First-principles data

## hexagonal Nb3Te4 (P63/m), Br_Te (6-fold site), on 1 of 16 sublattice sites
MS0 results
remark: doubtful: it includes the strain energy of another functional's geometry
substitution energy: 0.43 eV

## BaCe2ZnS5 (I4/mcm), Se substituting for S (4-fold site), 1 in 20
GGA-PBEsol results
substitution energy: 0.39 eV

## tetragonal RuZr5 (P4/mmm), Hf_Zr (site 3 of 3), on 1 of 20 sublattice sites
optB86b-vdW results
remark: doubtful: it includes the strain energy of another functional's geometry
substitution energy: 0.06 eV

## Pd2InS3 (P-3m1), P substituting for S, 1 in 18
r²SCAN results
substitution energy: 0.30 eV

## rhombohedral Lu2C3N6 (R32), P_N, on 1 of 24 sublattice sites
GGA-PBEsol results
substitution energy: 2.24 eV

## rhombohedral Al4ZnMgO8 (R3m), N_O (next to 2 Al, 1 Mg and 1 Zn), on 1 of 16 sublattice sites
SevenNet-l3i5+D3(BJ) (machine-learned potential) results
substitution energy: 5.59 eV

## BaCoGa4 (Pmma), Cu substituting for Co, 1 in 4
MACE-MPA-0 (machine-learned potential) results
substitution energy: 0.45 eV

## trigonal AlPdLu (P31m), Ni_Pd (6-fold site), on 1 of 9 sublattice sites
GGA-PBEsol results
substitution energy: 0.67 eV

## monoclinic TaBiBa2O6 (C2/m), Ge_Ta, on 1 of 4 sublattice sites
r²SCAN results
substitution energy: 6.48 eV

## trigonal Cu2AgSrSb2 (P-3m1), Ga_Sb, on 1 of 8 sublattice sites
vdW-DF3-opt1 results
remark: doubtful: it includes the strain energy of another functional's geometry
substitution energy: 0.40 eV

## RuIrCo (I4mm), In substituting for Ru, 1 in 9
r2SCAN+rVV10 results
substitution energy: 0.29 eV

## tetragonal Ga2NiFe (P4/mmm), Zn_Ga, on 1 of 16 sublattice sites
GGA-PBEsol results
substitution energy: 0.26 eV

## ThIn2PbTe4 (P2/m), I substituting for Te (next to 3 In, 2 Pb and 1 Th), 1 in 16
MACE-MPA-0 (machine-learned potential) results
substitution energy: -0.18 eV

## InAlSb2 (R3m), Ge substituting for In, under -1% of biaxial strain in the (0001) plane ({111} on the underlying cubic axes), 1 in 7
LDA results
remark: doubtful
substitution energy: 0.76 eV

## trigonal WSc6Sb2 (P31m), Y_Sc (11-fold site), on 1 of 18 sublattice sites
rev-vdW-DF2 results
remark: doubtful: it includes the strain energy of another functional's geometry
substitution energy: -0.20 eV

## monoclinic B4C (Cm), As_C (site 1 of 3), on 1 of 12 sublattice sites
PET-OMat-S (machine-learned potential) results
substitution energy: 2.34 eV

## tetragonal PdK5O2Br (P4/mmm), Ca_K (10-fold site), on 1 of 20 sublattice sites
r2SCAN+rVV10 results
substitution energy: -0.61 eV

## orthorhombic SnZnCu2S4 (Pmn21), In_Zn, on 1 of 4 sublattice sites
LDA results
remark: doubtful: it includes the strain energy of another functional's geometry
substitution energy: 1.10 eV

## double perovskite TaAlCa2O6, N_O (site 1 of 3), on 1 of 24 sublattice sites
GGA-PBEsol results
substitution energy: 5.47 eV

## orthorhombic GaIn2BSb4 (Pmm2), Cd_In, on 1 of 8 sublattice sites
GGA-PBEsol results
substitution energy: 0.25 eV

## triclinic Cd10SSe5Te4 (P1), As_Te (site 1 of 4), on 1 of 8 sublattice sites
HSE06 results
remark: doubtful: it includes the strain energy of another functional's geometry
substitution energy: 1.71 eV

## fcc Ir (Fm-3m), Ge substituting for Ir, 1 in 27
MACE-MPA-0 (machine-learned potential) results
substitution energy: 0.47 eV

## trigonal Sn6Ge5Si (P3m1), Al_Ge (site 2 of 5), on 1 of 15 sublattice sites
GGA-PBEsol results
substitution energy: -0.25 eV

## Ta2WMoSe8 (P1), As substituting for Se (site 7 of 8), 1 in 16
r2SCAN+rVV10 results
substitution energy: 1.72 eV